Computed values

Task: estimate the LAK on r²SCAN geometries result for an O atom (bonded to 2 In and 1 Zn at 1.94 to 2.10 Å) in amorphous InGaZnO4 of low density (4.75 g/cm³) (defect-free, quenched sample 7) (remark: such values missed their lab check; a learned potential made the glass).
Answer: C_Q(¹⁷O) 3.86 MHz